DFT results

Q: What does r²SCAN on HSE06 geometries give for B on C's site next to O on C's site in C (Fd-3m) (charge 0, spin 1/2, about Cs symmetry, nucleus: C with 4 C at 1.48 to 1.54 Å, 1.48 Å from the atom with the most spin, mean of 2 alike) (remark: in a test radical the isotropic part was over 25% off the all-electron value)?
A: The isotropic ¹³C hyperfine coupling a is -28.9 MHz and the axial ¹³C hyperfine coupling b (A∥ = a + 2b) is 1.08 MHz.

Q: What does r²SCAN on HSE06 geometries give for a Sc dopant on a Si site complexed with a F interstitial defect (Sc_Si–F_i) in 4H-SiC (4H polytype, charge +1, spin 1/2, on the quasi-cubic site of Si, about Cs symmetry, nucleus: C with 3 Si at 1.86 to 1.88 Å and 1 Sc at 2.17 Å, with the most spin) (remark: in a test radical the isotropic part was over 25% off the all-electron value)?
A: The isotropic ¹³C hyperfine coupling a is 103 MHz and the axial ¹³C hyperfine coupling b (A∥ = a + 2b) is 55.2 MHz.